DFT results

In3AlAs4 (P-43m), Cu on Al's site, an ordered alloy by r2SCAN+rVV10 (remark: this charge state isn't settled) => d_NN(Cu–As) at q = 0 2.36 Å, distance of the Cu atom from the lattice site, charge 0 0.07 Å
gaseous Hf(NMe2)(OH), name: (dimethylamido)(hydroxo)hafnium by binary-encounter-Bethe (BEB) theory on Hartree-Fock orbitals with an ωB97M-V threshold (remark: not checked against measurements; Hartree-Fock's electronic state may differ from DFT's) => peak total electron-impact ionisation cross-section 14.7 Å², energy of the electron-impact ionisation cross-section maximum 70 eV
alpha-quartz silicon(IV) oxide (No. 154), pair made of a carbon substitutional on oxygen and a magnesium substitutional on silicon, charge 0, spin 1, about C1 symmetry, nucleus: Si with 4 O at 1.59 to 1.69 Å, 2.75 Å from the atom with the most spin by DFT-HSE06 (remark: the ground state is unsure; the isotropic part lacks core polarization) => ²⁹Si Fermi contact term -24.5 MHz, anisotropic ²⁹Si hyperfine constant b (A∥ = a + 2b) -1.86 MHz
GaAs (F-43m), interstitial Cu at the extrinsic stacking fault on (111), charge +1, relative to its lowest site in the bulk on the polar fault's lower-energy side by r2SCAN (VASP) (remark: not checked against measurements; uncertain by about 0.005 eV from the potential step across the fault) => relative defect energy ΔE at a site with 3 arsenic and 3 gallium neighbours, 4.8 Å from the fault mid-plane on the cation-face side -0.049 eV, site energy at 5.1 Å from the fault center toward the anion face, next to 3 As and 3 Ga -0.016 eV, relative defect energy ΔE at a site with 3 arsenic and 3 gallium neighbours, 9.9 Å from the fault mid-plane on the cation-face side 0.008 eV, relative defect energy ΔE at a site neighbouring 4 Ga, 10.3 Å from the fault mid-plane on the anion-face side 0.230 eV
O2 on (2×1) Si0.5Ge0.5(100) with the dimer dangling bonds saturated by hydrogen, one H per dimer atom, associative (non-dissociative) adsorption at 0.82 nm⁻² by ωB97M-V//r2SCAN+rVV10 (remark: not checked against measurements; one random arrangement of the alloy; at best metastable, as a reacted form is lower in r2SCAN+rVV10; a bond of the surface opens) => binding energy to the surface (negative if bound) -0.20 eV
C on O's site near the interface of amorphous Al2O3 on amorphous InGaZnO4, 6.3 Å into the amorphous InGaZnO4 from interface 2 by HISS (remark: one site in one model; shallow levels aren't counted; includes a wider rearrangement of the stack) => equilibrium charge state over the entire bandgap of amorphous InGaZnO4 4 e
aqueous-phase reaction [Zr(OH)2(H2O)6]²⁺ + C2H8O7P2 → [Zr(C2H6O7P2)(H2O)6]²⁺ + 2 H2O, ligand, in any protonation state: 1-hydroxyethane-1,1-diphosphonate by ωB97M-V/SMD//B3LYP-D4 with no outer waters (remark: not checked against measurements, and ωB97M-V/SMD's mean absolute error on binding constants is 8.1 log units) => log K value for the reaction at 25 °C 16.2, standard free energy of reaction (ΔG°_r, 25 °C) -92.5 kJ mol⁻¹
anion dissociation (SiClBr3⁻ → SiClBr2⁻ + Br, gas phase) by ωB97M-V//ωB97X-D3(BJ) (remark: not checked against measurements) => dissociation energy D_0 1.78 eV
magnesium- and tantalum-codoped wurtzite AlN, with 16.7% and 8.33% of cation sites occupied, respectively, (0001) thin film under -3% biaxial strain, one quasirandom Al36Mg8Ta4N48 supercell by DFT-PBEsol (remark: not checked against measurements) => basal-plane static dielectric constant at fixed strain 8.75, c-axis static dielectric constant, strain-clamped 10.26
isolated neutral S–Cr diatomic system, lowest-lying state found, classical elastic scattering, repulsive part of the interaction, vs. relative kinetic energy by scalar-relativistic CCSD(T) (remark: not checked against measurements) => cross section for momentum transfer at an energy of 100 eV 3.07 Å², cross section for momentum transfer at an energy of 300 eV 1.84 Å², cross section for momentum transfer at an energy of 1000 eV 0.895 Å², cross section for momentum transfer at an energy of 3000 eV 0.405 Å²
free-standing wz-AlN(10-10) (bulk space group P6_3mc, thickness of 2 cation layers), bare surfaces by r2SCAN on r2SCAN+rVV10 geometries (remark: not checked against measurements; it may have no barrier to the lower form; only metastable) => γ_surf (mean of both faces) 2.29 J m⁻², excess energy over wurtzite bulk (P63mc) 1099.3 meV per cation, abs. face-to-face vacuum-level offset 0.00 eV
gaseous Si(O)HBr, name: bromohydridooxosilicon by r2SCAN-D4//ωB97X-D3(BJ) (remark: this method's mean absolute error is over its lab check's limit) => vertical IE 10.80 eV
ferroelectric lithium metatantalate, titanium in an interstitial position by DFT-HSE06 => d_NN(Ti–O) at q = +2 1.99 Å
gas-phase reaction Mo(NEt2)5 → Mo(NHEt)(NEt2)4 + C2H4 by ωB97M(2)//PBE0-D3(BJ) (remark: not checked against measurements) => H_TS − H_reactants at 298 K, single step 272.7 kJ mol⁻¹
wurtzite zinc monoxide, pair made of a tin substitutional on zinc and a zinc vacancy defect, charge +1, spin 1/2, about C1 symmetry, nucleus: Sn with 5 O at 1.92 to 2.28 Å, part of the defect, 4.41 Å from the atom with the most spin by PBEsol on HSE06 geometries => net unpaired spin inside the atomic Voronoi polyhedron 0.000 electrons
Zn on Ta's site in amorphous Ta4N5, mean over sites by PBEsol on r2SCAN geometries (remark: not checked against measurements; a learned potential made the glass; only 2 sites gave a value; sites were chosen for an easy hop of the host's atom) => attractive interaction energy with a neighbouring Ta vacancy (negative if repulsive) -0.28 eV
polar orthorhombic (Pca21) ZrO2 with Pr on 6.25% of the cation sites and compensating vacancies on 1.56% of the O sites, relaxed lattice parameters and positions (zero stress), one Zr30Pr2O63 SQS, no configurational averaging by DFT-HSE06 (remark: not checked against measurements) => ⟨ε_∞⟩ 4.63
post-reaction complex for the gas-phase ligand metathesis Al(CH3)2Cl + Al(C2H5)3 → Al(C2H5)(CH3)Cl + Al(C2H5)2(CH3), total electron spin 0 by PW6B95-D3(BJ)//ωB97X-D3(BJ) (remark: not checked against measurements) => ΔH(298 K) relative to separated reactants -111.6 kJ mol⁻¹
hexagonal titanium aluminium carbide 312 (No. 194) by RPBE + Boltzmann transport (remark: the same calculation in r2SCAN missed its lab check) => a-axis phonon-limited resistivity at 373 K 17.8 micro-ohm cm, electrical resistivity due to phonon scattering at 373 K, current along c 92.9 micro-ohm cm, average electrical resistivity over crystal directions at 373 K, phonon scattering only 24.4 micro-ohm cm
the reaction Ti(CH3)Cp2* → Ti(CH3)(Cp)* + (Cp)* on Si-terminated C54-TiSi2(111) by harmonic transition-state theory on RPBE//rev-vdW-DF2 (remark: a much lower path may exist; DFT didn't follow the whole path) => log10 of the forward rate constant in s⁻¹ at 200 °C -2.0, log10 of the forward rate constant in s⁻¹ at 300 °C 0.6, log10 of the forward rate constant in s⁻¹ at 400 °C 2.5
free-standing Hf0.5Zr0.5O2 slab (parent phase: non-polar orthorhombic Pbcn, orientation: (100), cation layers: 8), indices defined for lattice constants 4.9, 5.7, 5.2 Å, hafnium and zirconium occupying alternate planes, nothing adsorbed by r2SCAN on r2SCAN+rVV10 geometries (remark: not checked against measurements) => γ_surf (mean of both faces) 2.03 J m⁻², total energy relative to the bulk m-phase (P21/c) 577.9 meV per cation, bulk energy of the parent phase with respect to monoclinic P21/c bulk 107.4 meV per cation, abs. face-to-face vacuum-level offset 0.00 eV
P in place of one Si atom 2.3 Å below the Mo/Si-terminated tetragonal MoSi2(110) surface by rev-vdW-DF2 (remark: this method missed its lab check on pure metals) => substitution energy E_sub with PH3 gas minus 3/2 H2 as the P reservoir and solid Si as the Si reservoir -0.33 eV, energy of the impurity at this site relative to the same kind of site 4.5 Å deep (negative means more stable here) -0.11 eV
Cr(CO)6 on bare NiSi(010), Miller indices referred to the Pnma cell with b as the short axis, associative (non-dissociative) adsorption at 0.89 nm⁻² by r2SCAN+rVV10 (remark: not checked against measurements; the thin slab distorts; the surface is metastable, as it has a lower form; at best metastable, as a reacted form is lower in r2SCAN+rVV10) => binding energy to the surface (negative if bound) -1.05 eV
trigonal Ni2Al3 (No. 164), C at a vacancy trap on the Ni sublattice, C coordinated by 4 Al by DFT-r2SCAN => minimum C-Al distance 1.96 Å, off-centre distance of carbon from the closest ideal nickel site (vacated) 0.69 Å